DFT results

We ran HISS on SrAgVTe3(100) (space group P21/m) (7.6 Å thick film) and found that its E_vac − E_CBM is 4.0 eV.
When a sheet of SrTl2O2 (space group R-3m) (3 layers) is calculated with r²SCAN+D3(BJ), the E_vac − E_CBM is 2.9 eV.
We ran rVV10 on a sheet of InAlS3 (space group Cmc21) (3-layer stack) and found that its E_vac − E_CBM is 5.2 eV.
When LuCuZnAs2(11-20) (space group P3m1) (8.1 Å thick film) is calculated with PBEsol, the E_vac − E_CBM is 3.6 eV.
When BeSiSb2(110) (space group I-42d) (12.3 Å thick film) is calculated with HSE06, the E_vac − E_CBM is 4.5 eV.
When MgZnS2(110) (space group I-42d) (3.9 Å thick film) is calculated with r2SCAN, the E_vac − E_CBM is 3.0 eV.
When the (010) surface of wolframite-type MgMoO4 (space group P2/c) (11.4 Å film) is calculated with HISS, the E_vac − E_CBM is 3.6 eV.
We ran LDA on the (11-20) surface of CsNaCd2Sb2 (space group P-3m1) (4.8 Å film) and found that its E_vac − E_CBM is 3.0 eV.